Im-3m Na(110) on P2/c Lu2WO6(001); r2SCAN+rVV10 (remark: this method failed a lab check: work of separation); work of separation 1.05 J/m^2
hexagonal Pt₂Ge(101̄0)/fcc copper(110), coincidence cell 4; r2SCAN+rVV10; work of separation 3.49 J/m^2; shortest interatomic distance across the interface 2.39 Å; contact potential 0.550 eV